Simulation summary

## Fe6Co2MnNi (No. 107), I4mm configuration, 57% heteroatomic pairs
MEAM (force field) results
relative energy taking the P4mm atomic ordering with 0% unlike-species pairs as zero: -4.003 meV per atom